Relaxed structures from a DFT study of interstitial O near the interface of monoclinic HfO2(001) on amorphous SiO2

They can include metastable forms and reference structures, such as a clean host or a free molecule. Learned potentials proposed many of the starting structures, and made any amorphous part.

A periodic cell (Hf50O179Si39, charge -2), relaxed in r2SCAN:
268
Lattice="11.4649 0 0 0.1224 11.5557 0 0 0 26.6217" pbc="T T T"
O 10.537 1.83 0.111
O 0.562 4.058 0.054
O 2.684 8.623 0.094
O 8.052 8.718 0.101
O 3.454 11.307 0.093
O 6.068 4.266 0.336
O 1.263 6.681 0.3
O 2.757 2.282 0.456
O 9.821 5.572 0.486
O 7.447 0.317 0.647
O 5.378 7.15 0.735
O 0.56 9.43 0.652
Hf 5.678 11.414 0.719
Hf 7.856 4.668 0.892
Hf 3.451 6.831 0.868
Hf 9.994 9.09 1.053
Hf 0.806 2.272 1.228
Hf 9.104 0.892 1.394
Hf 4.729 3.26 1.39
Hf 2.39 10.082 1.515
Hf 0.102 5.605 1.571
Hf 6.815 7.98 1.643
O 8.31 2.842 1.699
O 1.202 0.349 1.794
O 3.553 4.939 1.765
O 5.928 9.76 1.942
O 10.677 7.444 2.1
O 5.471 1.486 2.387
O 7.734 6.142 2.353
O 10.116 10.757 2.414
O 0.888 3.81 2.554
O 3.293 8.399 2.579
O 10.809 1.789 2.752
O 8.599 8.71 2.765
O 3.89 10.994 2.767
O 6.148 4.03 2.875
O 1.649 6.311 2.896
O 3.47 2.854 3.211
O 8.136 0.639 3.277
O 10.31 5.154 3.255
O 1.251 9.77 3.311
O 5.911 7.588 3.494
Hf 0.222 0.032 3.64
Hf 7.116 2.386 3.636
Hf 2.615 4.657 3.679
Hf 9.504 7.011 3.711
Hf 4.842 9.369 3.726
Hf 3.982 1.083 4.001
Hf 10.849 3.395 4.139
Hf 6.305 5.687 4.123
Hf 1.767 7.964 4.13
Hf 8.655 10.369 4.08
O 1.94 0.804 4.427
O 8.845 3.083 4.497
O 4.308 5.42 4.497
O 6.658 10.065 4.477
O 11.221 7.567 4.623
O 5.868 1.361 5.033
O 1.297 3.662 5.113
O 8.201 5.951 5.097
O 10.537 10.578 5.053
O 3.647 8.268 5.169
O 11.146 1.495 5.348
O 6.6 3.815 5.402
O 8.942 8.414 5.4
O 4.371 10.744 5.352
O 2.059 6.106 5.46
O 3.596 2.079 5.907
O 8.276 11.342 5.934
O 10.493 4.417 5.974
O 1.359 8.999 5.951
O 5.954 6.613 6.054
Hf 1.595 1.764 6.268
Hf 8.48 4.083 6.329
Hf 6.276 10.99 6.284
Hf 3.932 6.378 6.372
Hf 10.842 8.641 6.35
Hf 9.909 0.442 6.696
Hf 5.32 2.769 6.701
Hf 3.108 9.675 6.732
Hf 0.775 5.085 6.78
Hf 7.69 7.363 6.762
O 8.971 2.262 7.135
O 6.711 9.147 7.107
O 2.142 11.472 7.055
O 4.368 4.552 7.155
O 11.318 6.878 7.263
O 6.214 1.077 7.663
O 1.656 3.378 7.725
O 10.881 10.309 7.657
O 8.575 5.682 7.77
O 4.004 7.983 7.778
O 4.783 10.546 7.938
O 0.101 1.315 7.96
O 7.019 3.651 8.004
O 9.351 8.217 8.048
O 2.449 5.939 8.066
O 8.821 0.101 8.525
O 4.277 2.443 8.55
O 2.012 9.321 8.524
O 11.149 4.721 8.641
O 6.659 7.048 8.693
Hf 7.911 1.892 8.892
Hf 5.668 8.824 8.931
Hf 1.09 11.133 8.872
Hf 3.321 4.222 8.97
Hf 10.232 6.533 9.065
Hf 4.709 0.614 9.279
Hf 9.385 9.856 9.346
Hf 0.166 2.909 9.369
Hf 7.103 5.222 9.424
Hf 2.495 7.572 9.445
O 2.712 0.261 9.681
O 7.398 9.544 9.73
O 9.64 2.447 9.876
O 5.098 4.9 9.869
O 0.531 7.119 9.93
O 11.262 10.134 10.211
O 6.594 0.843 10.254
O 2.028 3.176 10.317
O 8.958 5.393 10.417
O 4.426 7.738 10.403
O 7.332 3.3 10.543
O 5.138 10.234 10.514
O 0.464 0.999 10.558
O 2.83 5.601 10.646
O 9.692 7.922 10.741
O 4.324 1.617 11.088
O 2.108 8.854 11.122
O 8.97 10.966 11.143
O 11.257 3.874 11.27
Hf 2.321 1.207 11.532
O 6.713 6.124 11.532
Hf 9.216 3.629 11.587
Hf 4.711 5.925 11.626
Hf 7.065 10.454 11.596
Hf 0.118 8.258 11.711
Hf 6.138 2.195 11.793
Hf 10.755 11.537 11.832
Hf 3.854 9.466 11.898
Hf 1.567 4.583 12.028
Hf 8.421 7.023 12.36
O 7.541 8.758 12.378
O 3.032 11.146 12.373
O 5.013 3.843 12.5
O 1.467 6.882 12.572
O 10.999 9.839 12.723
O 9.643 1.649 12.81
O 7.208 0.664 12.883
O 2.544 2.882 12.863
O 4.006 7.726 13.021
O 7.611 3.069 13.062
O 9.372 4.924 13.097
O 5.467 10.49 13.081
O 0.691 0.646 13.166
O 10.492 7.069 13.177
O 3.297 5.395 13.273
O 4.773 1.575 13.631
Si 4.005 3.086 13.554
Si 2.718 6.883 13.591
Si 8.249 1.697 13.651
O 0.5 4.782 13.664
Si 10.606 5.58 13.935
Si 5.028 0.018 14.239
O 8.069 6.892 14.344
O 1.59 9.793 14.27
Si 0.827 11.263 14.471
O 3.908 3.522 15.063
O 2.289 7.373 15.078
O 3.93 10.97 15.073
O 10.789 11.008 15.081
O 8.196 1.647 15.277
O 6.136 0.199 15.391
O 10.425 5.382 15.534
Si 1.588 8.762 15.538
O 8.933 9.092 15.509
O 1.537 0.38 15.716
Si 8.215 7.634 15.748
O 11.498 8.603 15.931
Si 10.324 9.738 15.991
Si 6.89 1.333 16.242
Si 2.909 11.074 16.305
O 6.755 7.796 16.4
O 5.993 2.682 16.451
Si 4.609 3.545 16.506
O 2.42 9.56 16.692
O 4.804 5.109 16.834
O 9.041 6.895 16.965
Si 10.261 5.843 17.072
O 3.515 2.916 17.504
O 10.177 10.25 17.498
O 3.459 0.267 17.555
O 0.15 6.563 17.592
O 7.216 0.709 17.696
O 4.583 7.659 17.686
Si 6.11 8.225 17.806
O 6.356 9.813 17.89
Si 4.202 6.102 17.978
O 2.614 5.95 18.102
O 10.018 4.647 18.177
Si 3.09 1.629 18.368
O 1.511 1.601 18.663
Si 7.035 11.019 18.725
Si 1.205 6.313 18.786
Si 10.052 10.497 19.077
O 6.7 7.56 19.17
O 4.931 5.624 19.329
O 10.757 0.273 19.433
O 8.464 10.638 19.404
Si 10.704 4.306 19.646
O 3.98 1.69 19.693
O 0.662 5.088 19.684
O 1.345 7.636 19.682
Si 0.388 1.387 19.819
O 5.928 11.336 19.848
O 11.011 2.747 19.89
O 10.733 9.275 19.892
Si 6.186 6.314 20.09
O 7.388 5.263 20.248
O 1.775 10.077 20.436
Si 0.709 8.847 20.521
Si 4.802 0.723 20.692
O 9.797 4.752 20.89
O 1.18 0.958 21.183
Si 8.313 4.833 21.529
O 5.609 6.746 21.537
O 3.777 11.463 21.519
O 5.791 1.613 21.566
Si 2.173 11.177 21.578
O 7.82 3.34 22.035
O 5.346 4.14 22.035
O 0.523 8.448 22.074
Si 6.302 2.891 22.399
Si 5.217 5.647 22.68
O 8.199 5.918 22.678
O 1.714 10.562 23.012
O 3.67 5.767 23.101
Si 0.717 9.307 23.441
O 6.132 2.373 23.936
O 10.773 9.885 23.932
O 6.147 5.72 23.966
Si 7.599 6.561 24.156
O 1.775 4.573 24.341
O 10.024 0.715 24.367
O 11.241 2.964 24.423
O 9.075 7.367 24.406
O 6.755 8.016 24.437
Si 3.278 5.108 24.531
O 8.242 10.279 24.475
O 3.587 1.361 24.591
O 1.288 8.412 24.637
O 10.84 5.526 24.75
Si 9.739 10.744 24.805
Si 4.858 2.37 24.918
O 4.192 3.82 24.905
Si 0.378 4.338 25.061
Si 11.084 1.579 25.193
Si 7.249 9.273 25.301
O 1.123 0.986 25.586
O 8.101 5.657 25.582
Si 9.758 6.444 25.569
O 3.483 6.146 25.69
O 6.009 10.165 25.839
Si 2.744 1.055 25.948
O 10.691 7.817 26.143
Si 1.029 8.178 26.246
O 5.248 1.835 26.411
O 9.912 10.775 26.423

A periodic cell (Hf50O179Si39, charge -2), relaxed in r2SCAN:
268
Lattice="11.4649 0 0 0.1224 11.5557 0 0 0 26.6217" pbc="T T T"
O 0.726 4.087 0.001
O 10.512 1.906 0.134
O 2.675 8.635 0.099
O 8.019 8.821 0.07
O 3.408 11.319 0.055
O 6.176 4.181 0.263
O 1.158 6.727 0.277
O 2.809 2.295 0.499
O 7.45 0.24 0.739
O 9.784 4.875 0.744
O 0.532 9.416 0.68
O 5.303 7.114 0.815
Hf 5.66 11.427 0.765
Hf 3.349 6.81 0.954
Hf 9.944 9.122 1.044
Hf 7.864 4.548 1.141
Hf 0.815 2.296 1.209
Hf 9.127 0.863 1.425
Hf 4.784 3.271 1.363
Hf 11.45 5.546 1.505
Hf 2.391 10.12 1.507
Hf 6.804 7.955 1.595
O 1.196 0.368 1.779
O 8.244 2.701 1.826
O 3.606 4.909 1.762
O 10.492 7.346 1.936
O 5.915 9.721 1.909
O 5.505 1.517 2.4
O 7.775 6.188 2.417
O 10.137 10.741 2.425
O 0.893 3.823 2.543
O 3.304 8.444 2.571
O 8.579 8.745 2.743
O 3.941 11.036 2.706
O 10.82 1.798 2.753
O 6.275 4.08 2.816
O 1.738 6.354 2.795
O 3.528 2.881 3.24
O 8.183 0.622 3.35
O 1.293 9.808 3.315
O 10.432 5.227 3.406
O 5.936 7.607 3.496
Hf 0.232 0.05 3.643
Hf 2.618 4.67 3.648
Hf 7.139 2.356 3.663
Hf 9.486 7.02 3.7
Hf 4.862 9.374 3.707
Hf 3.994 1.097 4.001
Hf 6.318 5.716 4.137
Hf 1.793 7.972 4.1
Hf 8.667 10.347 4.1
Hf 10.874 3.399 4.152
O 1.956 0.826 4.41
O 8.863 3.116 4.494
O 4.32 5.432 4.475
O 11.225 7.689 4.505
O 6.66 10.085 4.465
O 5.874 1.338 5.051
O 1.323 3.664 5.111
O 8.215 5.955 5.115
O 10.557 10.585 5.061
O 3.671 8.263 5.155
O 11.161 1.494 5.347
O 4.364 10.744 5.327
O 6.597 3.804 5.384
O 2.049 6.115 5.412
O 8.945 8.414 5.386
O 3.609 2.064 5.922
O 1.382 8.978 5.948
O 10.511 4.357 6.027
O 8.286 11.3 5.973
O 5.96 6.606 6.062
Hf 1.607 1.767 6.267
Hf 8.487 4.083 6.328
Hf 3.931 6.383 6.348
Hf 10.862 8.658 6.315
Hf 6.276 10.996 6.278
Hf 9.919 0.439 6.697
Hf 5.329 2.771 6.702
Hf 3.122 9.677 6.716
Hf 0.789 5.083 6.768
Hf 7.703 7.368 6.767
O 2.14 11.468 7.038
O 8.954 2.247 7.115
O 4.363 4.552 7.133
O 6.703 9.138 7.09
O 11.296 6.867 7.198
O 6.223 1.076 7.668
O 1.67 3.377 7.724
O 10.896 10.301 7.651
O 8.587 5.679 7.776
O 4.014 7.982 7.766
O 4.788 10.554 7.923
O 0.11 1.32 7.956
O 7.026 3.657 7.995
O 2.45 5.95 8.033
O 9.357 8.223 8.03
O 8.857 0.114 8.541
O 2.033 9.333 8.515
O 4.297 2.456 8.558
O 11.186 4.742 8.65
O 6.678 7.057 8.695
Hf 7.921 1.893 8.886
Hf 5.677 8.829 8.917
Hf 1.102 11.137 8.863
Hf 3.327 4.23 8.953
Hf 10.24 6.539 9.042
Hf 4.719 0.617 9.274
Hf 9.4 9.853 9.338
Hf 0.179 2.916 9.363
Hf 7.117 5.226 9.419
Hf 2.509 7.581 9.426
O 2.72 0.276 9.671
O 7.406 9.565 9.707
O 5.107 4.914 9.848
O 9.65 2.472 9.858
O 0.538 7.152 9.888
O 11.277 10.141 10.206
O 6.607 0.848 10.25
O 2.044 3.18 10.315
O 8.974 5.408 10.417
O 4.438 7.744 10.392
O 7.342 3.307 10.535
O 5.144 10.241 10.497
O 0.473 1.009 10.552
O 2.832 5.611 10.618
O 9.699 7.938 10.718
O 4.337 1.61 11.09
O 2.121 8.865 11.104
O 8.982 10.964 11.142
O 11.269 3.873 11.268
Hf 2.331 1.216 11.528
O 6.721 6.124 11.52
Hf 9.23 3.639 11.581
Hf 4.72 5.936 11.602
Hf 7.074 10.464 11.581
Hf 0.128 8.275 11.684
Hf 6.151 2.202 11.785
Hf 10.765 11.544 11.824
Hf 3.863 9.476 11.885
Hf 1.582 4.588 12.012
Hf 8.429 7.029 12.341
O 7.54 8.758 12.351
O 3.036 11.152 12.366
O 5.022 3.848 12.474
O 1.472 6.891 12.54
O 11.012 9.846 12.714
O 9.651 1.658 12.799
O 7.217 0.672 12.875
O 2.557 2.89 12.868
O 4.01 7.741 13.01
O 7.62 3.078 13.055
O 9.386 4.93 13.095
O 10.498 7.081 13.148
O 5.477 10.503 13.063
O 0.699 0.654 13.16
O 3.305 5.408 13.239
Si 4.024 3.102 13.544
O 4.778 1.585 13.641
Si 8.258 1.705 13.642
O 0.517 4.797 13.649
Si 2.72 6.892 13.563
Si 10.625 5.599 13.916
Si 5.036 0.021 14.23
O 8.061 6.904 14.325
O 1.597 9.792 14.254
Si 0.837 11.263 14.459
O 3.976 3.598 15.039
O 2.283 7.364 15.053
O 3.946 10.951 15.062
O 10.799 11.013 15.074
O 8.204 1.652 15.268
O 6.146 0.195 15.381
O 10.458 5.431 15.518
Si 1.584 8.753 15.514
O 8.93 9.104 15.48
O 1.555 0.372 15.702
Si 8.204 7.65 15.726
O 11.492 8.595 15.899
Si 10.324 9.737 15.969
Si 6.901 1.327 16.233
Si 2.92 11.051 16.288
O 6.749 7.829 16.388
O 5.999 2.67 16.46
Si 4.622 3.544 16.506
O 2.417 9.541 16.674
O 4.826 5.085 16.919
O 9.026 6.908 16.944
Si 10.26 5.874 17.054
O 3.484 2.88 17.429
O 3.466 0.233 17.547
O 10.175 10.23 17.482
O 0.124 6.61 17.619
O 7.239 0.693 17.679
O 4.578 7.653 17.682
Si 6.102 8.224 17.804
O 6.323 9.815 17.921
Si 4.184 6.108 18.013
O 10.018 4.651 18.127
O 2.591 5.964 18.087
Si 3.076 1.609 18.323
O 1.497 1.57 18.612
Si 7.037 11.023 18.723
Si 1.191 6.322 18.794
Si 10.047 10.475 19.06
O 6.699 7.539 19.156
O 10.748 0.252 19.418
O 4.855 5.682 19.41
O 8.461 10.614 19.393
O 3.964 1.708 19.647
Si 10.695 4.293 19.594
O 0.653 5.072 19.66
O 1.344 7.616 19.73
Si 0.377 1.375 19.773
O 10.996 2.732 19.822
O 10.728 9.254 19.875
O 5.958 11.399 19.854
Si 6.174 6.321 20.109
O 7.343 5.222 20.209
O 1.759 10.083 20.422
Si 0.698 8.85 20.528
Si 4.783 0.759 20.664
O 9.774 4.727 20.83
O 1.175 0.976 21.142
Si 8.29 4.771 21.466
Si 2.167 11.198 21.544
O 3.769 11.472 21.471
O 5.697 1.681 21.577
O 5.687 6.79 21.578
O 7.832 3.264 21.963
O 0.501 8.502 22.092
O 5.432 4.218 22.151
Si 6.316 2.898 22.417
O 8.155 5.817 22.641
Si 5.305 5.733 22.769
O 1.729 10.614 22.995
O 3.756 5.855 23.178
Si 0.715 9.386 23.438
O 9.232 7.56 23.832
O 6.17 2.361 23.949
O 10.794 10.004 23.944
Si 7.689 6.736 24.024
O 6.225 5.9 24.059
O 1.818 4.577 24.249
O 6.892 8.195 24.335
O 10.034 0.83 24.378
O 11.173 3.105 24.432
O 8.252 10.454 24.504
O 3.586 1.414 24.588
Si 3.304 5.126 24.554
O 1.278 8.48 24.634
O 10.975 5.688 24.774
Si 9.764 10.864 24.82
Si 4.888 2.382 24.923
O 4.249 3.851 24.914
Si 0.444 4.422 25.046
Si 9.865 6.81 25.089
Si 11.06 1.72 25.213
Si 7.244 9.431 25.286
O 8.385 6.134 25.515
O 1.116 1.148 25.61
O 3.403 6.112 25.769
O 5.963 10.256 25.804
Si 2.752 1.11 25.952
O 10.613 7.931 26.024
Si 1.06 8.228 26.243
O 5.258 1.809 26.407
O 9.945 10.846 26.438

A periodic cell (Hf50O179Si39), relaxed in r2SCAN:
268
Lattice="11.4649 0 0 0.1224 11.5557 0 0 0 26.6217" pbc="T T T"
O 10.467 1.9 0.13
O 0.524 4.147 0.074
O 2.844 8.712 0.093
O 7.877 8.939 0.114
O 3.398 11.399 0.125
O 1.158 6.798 0.235
O 6.182 4.255 0.334
O 2.762 2.372 0.542
O 9.62 5.38 0.506
O 0.562 9.384 0.55
O 7.405 0.282 0.765
O 5.421 7.075 0.781
Hf 5.59 11.515 0.881
Hf 3.512 6.849 0.955
Hf 9.964 9.09 1.003
Hf 0.763 2.296 1.24
Hf 7.787 4.547 1.281
Hf 9.102 0.841 1.442
Hf 4.738 3.299 1.419
Hf 0.117 5.644 1.601
Hf 2.385 10.166 1.557
Hf 6.813 8.027 1.681
O 1.167 0.374 1.794
O 8.303 2.739 1.849
O 3.598 4.971 1.766
O 5.856 9.751 1.932
O 10.613 7.414 2.017
O 5.482 1.551 2.432
O 10.126 10.746 2.432
O 7.749 6.225 2.485
O 0.903 3.836 2.564
O 3.28 8.428 2.575
O 8.601 8.727 2.734
O 3.914 11.06 2.731
O 10.806 1.809 2.765
O 1.666 6.335 2.831
O 6.294 4.087 2.851
O 10.303 5.163 3.233
O 3.541 2.922 3.257
O 1.261 9.806 3.304
O 8.162 0.627 3.358
O 5.889 7.627 3.523
Hf 0.201 0.062 3.676
Hf 7.141 2.356 3.73
Hf 2.606 4.679 3.717
Hf 9.482 7.026 3.724
Hf 4.835 9.392 3.758
Hf 3.97 1.121 4.058
Hf 1.769 7.988 4.143
Hf 8.664 10.35 4.123
Hf 10.858 3.408 4.173
Hf 6.314 5.742 4.197
O 1.94 0.838 4.415
O 8.859 3.102 4.527
O 4.317 5.439 4.489
O 6.649 10.084 4.47
O 11.224 7.603 4.572
O 5.866 1.354 5.071
O 1.31 3.678 5.119
O 8.221 5.971 5.14
O 10.55 10.591 5.07
O 3.647 8.282 5.171
O 4.357 10.767 5.344
O 11.148 1.511 5.354
O 6.602 3.817 5.409
O 2.057 6.118 5.426
O 8.944 8.427 5.383
O 3.593 2.082 5.931
O 1.36 9.004 5.939
O 10.499 4.427 5.981
O 8.278 11.313 5.969
O 5.954 6.617 6.082
Hf 1.589 1.769 6.302
Hf 6.273 10.99 6.311
Hf 8.483 4.09 6.371
Hf 3.924 6.385 6.392
Hf 10.848 8.649 6.355
Hf 9.908 0.445 6.729
Hf 5.326 2.777 6.741
Hf 0.779 5.094 6.804
Hf 7.705 7.373 6.806
Hf 3.108 9.683 6.753
O 2.134 11.473 7.045
O 8.968 2.263 7.14
O 4.364 4.556 7.149
O 6.702 9.14 7.099
O 11.32 6.885 7.247
O 6.217 1.069 7.68
O 1.655 3.376 7.725
O 10.885 10.298 7.663
O 8.582 5.675 7.796
O 4.005 7.98 7.778
O 4.78 10.544 7.933
O 0.102 1.313 7.962
O 7.016 3.648 8.013
O 9.351 8.217 8.032
O 2.448 5.94 8.05
O 8.844 0.11 8.543
O 2.012 9.322 8.519
O 4.284 2.449 8.559
O 11.16 4.728 8.641
O 6.674 7.053 8.704
Hf 7.914 1.889 8.918
Hf 5.668 8.823 8.946
Hf 1.091 11.133 8.888
Hf 3.324 4.224 8.984
Hf 10.235 6.537 9.079
Hf 4.712 0.611 9.297
Hf 0.167 2.911 9.384
Hf 9.395 9.847 9.364
Hf 7.103 5.223 9.458
Hf 2.501 7.575 9.462
O 2.713 0.264 9.672
O 7.4 9.562 9.709
O 9.644 2.454 9.873
O 5.096 4.894 9.869
O 0.54 7.114 9.927
O 11.278 10.135 10.22
O 6.602 0.843 10.265
O 2.036 3.179 10.311
O 8.969 5.407 10.438
O 4.438 7.738 10.401
O 5.139 10.236 10.51
O 0.466 1.001 10.56
O 7.339 3.298 10.555
O 2.834 5.61 10.643
O 9.701 7.943 10.708
O 4.327 1.614 11.087
O 2.123 8.847 11.118
O 8.981 10.957 11.147
O 11.262 3.865 11.268
Hf 2.323 1.197 11.539
O 6.71 6.1 11.514
Hf 9.223 3.614 11.606
Hf 4.709 5.914 11.643
Hf 7.074 10.452 11.598
Hf 0.129 8.263 11.712
Hf 6.143 2.187 11.812
Hf 10.763 11.534 11.847
Hf 3.874 9.454 11.908
Hf 1.576 4.577 12.029
Hf 8.421 7.004 12.336
O 7.534 8.735 12.337
O 3.042 11.133 12.361
O 5.012 3.831 12.515
O 1.473 6.891 12.587
O 10.998 9.832 12.729
O 9.648 1.647 12.815
O 7.219 0.654 12.891
O 2.542 2.868 12.852
O 4.025 7.695 13.008
O 7.615 3.06 13.073
O 9.38 4.908 13.1
O 10.485 7.06 13.131
O 5.486 10.476 13.072
O 0.704 0.633 13.166
O 3.293 5.378 13.277
O 4.777 1.552 13.62
Si 3.998 3.058 13.556
Si 2.729 6.871 13.599
Si 8.256 1.689 13.667
O 0.506 4.774 13.651
Si 10.62 5.585 13.908
Si 5.168 11.554 14.238
O 8.029 6.849 14.299
O 1.611 9.782 14.264
Si 0.853 11.254 14.477
O 3.859 3.451 15.072
O 2.332 7.369 15.088
O 3.954 10.912 15.052
O 10.823 10.989 15.103
O 8.204 1.637 15.291
O 6.14 0.199 15.396
O 8.964 9.037 15.39
O 10.46 5.441 15.504
Si 1.611 8.754 15.534
O 1.584 0.383 15.699
Si 8.19 7.621 15.686
O 11.52 8.562 15.899
Si 10.33 9.681 15.943
Si 6.889 1.335 16.25
O 6.734 7.858 16.325
Si 2.945 11.061 16.289
O 5.997 2.693 16.437
Si 4.601 3.536 16.491
O 4.759 5.122 16.742
O 2.42 9.564 16.698
O 8.974 6.869 16.926
Si 10.226 5.856 17.037
O 3.539 0.268 17.51
O 3.55 2.929 17.549
O 10.091 10.112 17.462
O 11.531 6.597 17.646
O 4.564 7.662 17.63
O 7.194 0.714 17.713
Si 6.086 8.24 17.741
Si 4.163 6.107 17.891
O 6.31 9.823 17.89
O 2.574 5.983 18.045
O 9.995 4.589 18.061
Si 3.12 1.601 18.345
O 1.534 1.509 18.583
Si 7.017 11.011 18.727
Si 1.168 6.264 18.773
Si 10.017 10.394 19.032
O 6.693 7.531 19.086
O 4.908 5.588 19.228
O 10.789 0.137 19.339
O 8.444 10.602 19.394
Si 10.71 4.179 19.484
O 0.668 4.949 19.573
Si 0.386 1.281 19.703
O 3.951 1.64 19.711
O 10.973 2.618 19.711
O 1.293 7.502 19.787
O 10.679 9.17 19.87
O 5.937 11.325 19.882
Si 6.15 6.295 19.98
O 7.351 5.252 20.217
O 1.719 9.977 20.449
Si 0.639 8.761 20.534
Si 4.753 0.657 20.704
O 9.784 4.575 20.739
O 1.149 0.902 21.102
Si 8.332 4.703 21.38
O 5.53 6.718 21.423
Si 2.114 11.123 21.538
O 3.723 11.374 21.502
O 5.675 1.548 21.66
O 7.719 3.303 21.968
O 5.235 4.109 21.997
O 0.41 8.425 22.106
Si 6.207 2.867 22.382
Si 5.092 5.635 22.543
O 8.466 5.781 22.58
O 1.611 10.579 22.998
O 3.616 5.818 23.12
O 7.614 8.059 23.439
Si 0.634 9.328 23.428
Si 7.576 6.442 23.75
O 6.12 5.787 23.783
O 6.1 2.479 23.962
O 10.678 9.844 23.976
O 10.109 0.756 24.354
O 11.183 3.07 24.445
O 1.753 4.658 24.383
O 6.543 8.491 24.366
O 8.201 10.528 24.549
O 3.548 1.497 24.633
Si 3.255 5.199 24.582
O 1.255 8.439 24.624
O 10.792 5.622 24.78
Si 9.749 10.832 24.831
Si 4.842 2.469 24.962
O 4.204 3.945 24.993
Si 0.352 4.421 25.082
Si 11.059 1.686 25.227
O 8.204 6.141 25.206
Si 7.141 9.648 25.401
O 1.108 1.162 25.678
O 3.429 6.277 25.714
Si 9.71 6.309 25.763
O 5.838 10.441 25.845
Si 2.74 1.173 26.002
O 10.135 7.818 26.038
Si 1.335 8.282 26.22
O 9.93 10.835 26.45
O 5.219 1.908 26.454
